Computed values

LAK on r2SCAN+rVV10 geometries predicts that 2H-WSe2 (P63/mmc) with Br on 1.56% of the Se sites (5.0×10²⁰ cm⁻³) (bulk layered crystal, periodic array of neutral dopants, at the undoped r2SCAN+rVV10 lattice, no spin-orbit coupling) (remark: not checked against measurements) has a projection of the CBM state onto Br of 2.3 % and a minority-minus-majority spin splitting of the conduction band minimum (CBM) of 0.038 eV.